First-principles data

When NiZr4 (C2/m) is calculated with r2SCAN, the electrons per atom (filled shells, Zr 4d) is 3.1, the band centre from the Fermi level (filled shells, Zr 4d) is -1.61 eV, the electrons per atom (filled shells, Ni 3d) is 8.8 and the band centre from the Fermi level (filled shells, Ni 3d) is -2.23 eV.

When Hf3FeAl12 (P4/mmm) is calculated with r2SCAN, the electrons per atom (filled shells, Hf 5d) is 3.6, the band centre from the Fermi level (filled shells, Hf 5d) is -2.86 eV, the electrons per atom (filled shells, Fe 3d) is 7.0, the band centre from the Fermi level (filled shells, Fe 3d) is -2.30 eV, the electrons per atom (filled shells, Al 3p) is 2.1 and the band centre from the Fermi level (filled shells, Al 3p) is -4.31 eV.

When BaPd2Al (Pmmn) is calculated with r2SCAN, the electrons per atom (filled shells, Ba 5p) is 6.0, the band centre from the Fermi level (filled shells, Ba 5p) is -13.88 eV, the electrons per atom (filled shells, Pd 4d) is 9.5, the band centre from the Fermi level (filled shells, Pd 4d) is -3.17 eV, the electrons per atom (filled shells, Al 3p) is 2.3 and the band centre from the Fermi level (filled shells, Al 3p) is -2.69 eV.

When AgTeSe3 (C2/m) is calculated with r²SCAN+rVV10, the electrons per atom (filled shells, Se 4p) is 4.4 and the band centre from the Fermi level (filled shells, Se 4p) is -3.14 eV.

When AuGeF6 (P-1) is calculated with r²SCAN+rVV10, the electrons per atom (filled shells, F 2p) is 5.6 and the band centre from the valence band top (filled shells, F 2p) is -3.73 eV.

We ran r²SCAN+U on Hg2CuSrF8 (P-1) and found that its electrons per atom (filled shells, Cu 3d) is 9.1, its band centre from the valence band top (filled shells, Cu 3d) is -2.52 eV, its electrons per atom (filled shells, Hg 5d) is 9.9, its band centre from the valence band top (filled shells, Hg 5d) is -3.53 eV, its electrons per atom (filled shells, F 2p) is 5.7 and its band centre from the valence band top (filled shells, F 2p) is -2.21 eV.

We ran r2SCAN on RhLaSr2O6 (P2_1/c) and found that its electrons per atom (filled shells, La 5d) is 1.3, its band centre from the Fermi level (filled shells, La 5d) is -3.14 eV, its electrons per atom (filled shells, La 4f) is 0.3, its band centre from the Fermi level (filled shells, La 4f) is -2.16 eV, its electrons per atom (filled shells, Rh 4d) is 6.6 and its band centre from the Fermi level (filled shells, Rh 4d) is -4.30 eV.

We ran r²SCAN+rVV10 on C11H13FN2O5 (P-1) and found that its electrons per atom (filled shells, C 2p) is 2.5, its band centre from the valence band top (filled shells, C 2p) is -5.22 eV, its electrons per atom (filled shells, H 1s) is 0.6, its band centre from the valence band top (filled shells, H 1s) is -5.58 eV, its electrons per atom (filled shells, O 2p) is 4.6 and its band centre from the valence band top (filled shells, O 2p) is -3.37 eV.

We ran r2SCAN on MoZr3 (P4/mmm) and found that its electrons per atom (filled shells, Zr 4d) is 3.1, its band centre from the Fermi level (filled shells, Zr 4d) is -1.42 eV, its electrons per atom (filled shells, Mo 4d) is 5.4 and its band centre from the Fermi level (filled shells, Mo 4d) is -1.55 eV.

When ordered NiGa0.5Al0.5 (Fm-3m) is calculated with r2SCAN, the electrons per atom (filled shells, Al 3p) is 2.3 and the band centre from the Fermi level (filled shells, Al 3p) is -4.81 eV.

When Sr2Pd4PtSn3 (P-4m2) is calculated with r2SCAN, the electrons per atom (filled shells, Pd 4d) is 9.4, the band centre from the Fermi level (filled shells, Pd 4d) is -3.18 eV, the electrons per atom (filled shells, Pt 5d) is 9.2, the band centre from the Fermi level (filled shells, Pt 5d) is -2.47 eV, the electrons per atom (filled shells, Sn 5s) is 1.5 and the band centre from the Fermi level (filled shells, Sn 5s) is -7.61 eV.

When Pb4Th5 (P6_3/mcm) is calculated with r2SCAN, the electrons per atom (filled shells, Th 6d) is 2.9, the band centre from the Fermi level (filled shells, Th 6d) is -1.56 eV, the electrons per atom (filled shells, Th 5f) is 0.4, the band centre from the Fermi level (filled shells, Th 5f) is -1.06 eV, the electrons per atom (filled shells, Pb 6s) is 1.4 and the band centre from the Fermi level (filled shells, Pb 6s) is -8.55 eV.

When Bi2Sr6SbN (P2_1/c) is calculated with r²SCAN+rVV10, the electrons per atom (filled shells, Sb 5p) is 5.0, the band centre from the valence band top (filled shells, Sb 5p) is -0.88 eV, the electrons per atom (filled shells, N 2p) is 4.9 and the band centre from the valence band top (filled shells, N 2p) is -1.33 eV.

When Pt2CoTi (P4/mmm) is calculated with r2SCAN, the electrons per atom (filled shells, Ti 3d) is 2.8, the band centre from the Fermi level (filled shells, Ti 3d) is -2.99 eV, the electrons per atom (filled shells, Co 3d) is 7.7, the band centre from the Fermi level (filled shells, Co 3d) is -2.33 eV, the electrons per atom (filled shells, Pt 5d) is 8.9 and the band centre from the Fermi level (filled shells, Pt 5d) is -4.34 eV.

When In2Cu2La (C2/m) is calculated with r2SCAN, the electrons per atom (filled shells, La 5d) is 2.2, the band centre from the Fermi level (filled shells, La 5d) is -2.25 eV, the electrons per atom (filled shells, La 4f) is 0.2, the band centre from the Fermi level (filled shells, La 4f) is -1.65 eV, the electrons per atom (filled shells, Cu 3d) is 9.7 and the band centre from the Fermi level (filled shells, Cu 3d) is -3.28 eV.

When AuKCsP (P2_1/m) is calculated with r²SCAN+rVV10, the electrons per atom (filled shells, Cs 5p) is 6.0, the band centre from the valence band top (filled shells, Cs 5p) is -9.84 eV, the electrons per atom (filled shells, K 3p) is 6.0, the band centre from the valence band top (filled shells, K 3p) is -15.08 eV, the electrons per atom (filled shells, Au 5d) is 9.7 and the band centre from the valence band top (filled shells, Au 5d) is -4.05 eV.

We ran r2SCAN on SrMgSbF (P4/nmm) and found that its electrons per atom (filled shells, Sb 5s) is 1.8, its band centre from the valence band top (filled shells, Sb 5s) is -8.68 eV, its electrons per atom (filled shells, Sb 5p) is 4.9, its band centre from the valence band top (filled shells, Sb 5p) is -1.66 eV, its electrons per atom (filled shells, F 2p) is 5.8 and its band centre from the valence band top (filled shells, F 2p) is -5.95 eV.

We ran r2SCAN on Ba3Zn2Si2 (C2/m) and found that its electrons per atom (filled shells, Ba 5p) is 6.0, its band centre from the Fermi level (filled shells, Ba 5p) is -14.00 eV, its electrons per atom (filled shells, Zn 3d) is 10, its band centre from the Fermi level (filled shells, Zn 3d) is -7.45 eV, its electrons per atom (filled shells, Si 3p) is 3.9 and its band centre from the Fermi level (filled shells, Si 3p) is -1.86 eV.

When YCo4Al8 (I4/mmm) is calculated with r2SCAN, the electrons per atom (filled shells, Y 4d) is 2.5, the band centre from the Fermi level (filled shells, Y 4d) is -2.68 eV, the electrons per atom (filled shells, Co 3d) is 8.0, the band centre from the Fermi level (filled shells, Co 3d) is -2.08 eV, the electrons per atom (filled shells, Al 3p) is 2.3 and the band centre from the Fermi level (filled shells, Al 3p) is -4.00 eV.

When CoMgY4 (F-43m) is calculated with r2SCAN, the electrons per atom (filled shells, Y 4d) is 2.2, the band centre from the Fermi level (filled shells, Y 4d) is -1.20 eV, the electrons per atom (filled shells, Co 3d) is 8.0 and the band centre from the Fermi level (filled shells, Co 3d) is -1.53 eV.

When C2H9GeNO (Pnma) is calculated with r²SCAN+rVV10, the electrons per atom (filled shells, Ge 4p) is 2.1, the band centre from the valence band top (filled shells, Ge 4p) is -3.98 eV, the electrons per atom (filled shells, C 2p) is 3.1, the band centre from the valence band top (filled shells, C 2p) is -5.58 eV, the electrons per atom (filled shells, O 2p) is 4.6 and the band centre from the valence band top (filled shells, O 2p) is -3.82 eV.

We ran r2SCAN on Pt6Fe5Ge (Immm) and found that its electrons per atom (filled shells, Fe 3d) is 6.5, its band centre from the Fermi level (filled shells, Fe 3d) is -3.37 eV, its electrons per atom (filled shells, Pt 5d) is 9.0, its band centre from the Fermi level (filled shells, Pt 5d) is -3.98 eV, its electrons per atom (filled shells, Ge 4s) is 1.5 and its band centre from the Fermi level (filled shells, Ge 4s) is -9.64 eV.

When Al4Zn3Sr (P4/mmm) is calculated with r2SCAN, the electrons per atom (filled shells, Zn 3d) is 9.9, the band centre from the Fermi level (filled shells, Zn 3d) is -7.72 eV, the electrons per atom (filled shells, Al 3p) is 2.6 and the band centre from the Fermi level (filled shells, Al 3p) is -3.24 eV.

We ran r2SCAN on Fe12NdB6 (R-3m) and found that its electrons per atom (filled shells, Nd 5d) is 2.3, its band centre from the Fermi level (filled shells, Nd 5d) is -2.88 eV, its electrons per atom (filled shells, Fe 3d) is 6.7, its band centre from the Fermi level (filled shells, Fe 3d) is -2.88 eV, its electrons per atom (filled shells, B 2p) is 2.8 and its band centre from the Fermi level (filled shells, B 2p) is -4.16 eV.